{"formula": "otherwise bare Si(001)-(2×1)", "case": "reaction CH2CH(CH3)2* → H* + CH2C(CH3)2(g) (β-hydride elimination; the group's β H atom goes to a surface Si atom that is two bonds from its site) at the two atoms of one dimer (Si-CH2CH(CH3)2 and Si-H), 2.36 nm² cell", "xc": "r2SCAN+rVV10", "remark": "a state with two lone dangling bonds may have a lower, spin-polarized form", "ZPE correction to the reaction energy, with separated products as the final state [eV]": -0.12}